Formula, System, Theory, Remark, Result
vacuum-separated HfO2 (101) slab containing 8 cation planes and constructed from the non-centrosymmetric orthorhombic structure (space group Pca2_1), "P along [001], double-sided H2O adsorption (4 per face) with 1 H⁺ removed at P+ and re-adsorbed at P−, all per 36 Å² cell", one-shot HSE06 on r2SCAN+rVV10 orbitals and geometries, not checked against measurements; some molecules are loosely bound and turn easily; sensitive to the arrangement of H; the k-mesh can miss a band edge, ionization energy (IE) of the surface toward which the polarization points 7.30 eV; IP (P⁻ surface) 5.70 eV; electron affinity χ of the positively poled surface 2.26 eV; electron affinity (negative polarization face) 0.66 eV; computed energy band gap (counting any surface states) 5.04 eV
a free-standing (100) film of 5 cation layers cut from tetragonal (P42/nmc) ZrO2, "indexed on a 3.6 × 3.6 × 5.2 Å cell, bare", one-shot HSE06 on r2SCAN+rVV10 orbitals and geometries, this method missed its lab check; the k-mesh can miss a band edge, ionization energy from the bulk VBM averaged over both surfaces 6.78 eV